crystal, system, method, remark, "isotropic Al-27 hyperfine coupling constant of the atom with the largest spin density, charge state 0 [MHz]"
V_As near the interface of coherently strained In0.5Al0.5As on In0.5Ga0.5As(001), "distance into In0.5Al0.5As from interface 2: 8.1 Å, first coordination shell of 2 Al and 2 In", HSE06, one site in one model; this method missed its lab check, 451.8